Q: What does HSE06 give for monoclinic Ba3As4O (P2_1/c)?
A: The computed minimum direct band gap is 1.03 eV and the computed band gap including spin-orbit coupling is 0.96 eV.

Q: What does HSE06 give for SrIn2SnCl6 (R3)?
A: The computed minimum direct band gap is 3.45 eV, the computed band gap including spin-orbit coupling is 3.42 eV and the computed minimum direct band gap with spin-orbit coupling is 3.42 eV.

Q: What does HSE06 give for RbVF4·2H2O (C2/c)?
A: The computed minimum direct band gap is 3.73 eV.

Q: What does HSE06 give for triclinic Ca2ZrTiSi2O10 (P-1)?
A: The computed minimum direct band gap is 5.05 eV and the computed band gap including spin-orbit coupling is 5.02 eV.

Task: estimate the r2SCAN+rVV10 result for monoclinic Cs2Sc2ZrTe6 (C2/m).
Answer: computed minimum direct band gap 1.12 eV and computed band gap including spin-orbit coupling 0.36 eV

Task: estimate the HSE06 result for orthorhombic NaInGeS4 (Cmcm).
Answer: computed minimum direct band gap 2.64 eV and computed band gap including spin-orbit coupling 2.54 eV

Q: What does r²SCAN give for tetragonal BaY2F8 (BYF) (P4/mmm)?
A: The computed minimum direct band gap is 7.05 eV.

Task: estimate the r²SCAN result for KCuSc2S4 (Cmcm).
Answer: computed minimum direct band gap 1.07 eV

Q: What does r2SCAN+rVV10 give for monoclinic C13H15BrF4N2 (Cc)?
A: The computed minimum direct band gap is 3.29 eV.

Q: What does HSE06 give for monoclinic BiTiWO6 (C2)?
A: The computed minimum direct band gap is 0.95 eV.

Task: estimate the HSE06 result for TlAg(SO4)2 (C2/m).
Answer: computed minimum direct band gap 2.67 eV, computed band gap including spin-orbit coupling 2.45 eV and computed minimum direct band gap with spin-orbit coupling 2.62 eV

Q: What does HSE06 give for monoclinic K2NaErCl6 (P2_1/c) (remark: 4f levels left out)?
A: The computed minimum direct band gap is 7.10 eV.

Q: What does HSE06 give for β-triniobium octachloride (R-3m)?
A: The computed minimum direct band gap is 1.34 eV.

Task: estimate the HSE06 result for orthorhombic K3FeO4 (potassium ferrate(V)) (Pnma).
Answer: computed minimum direct band gap 2.05 eV

Task: estimate the HSE06 result for orthorhombic Cs2Pt3Po4 (Fmmm).
Answer: computed minimum direct band gap 1.13 eV, computed band gap including spin-orbit coupling 0.77 eV and computed minimum direct band gap with spin-orbit coupling 0.88 eV

Task: estimate the HSE06 result for Mo2(PO4)(P2O7) (C2).
Answer: computed minimum direct band gap 1.38 eV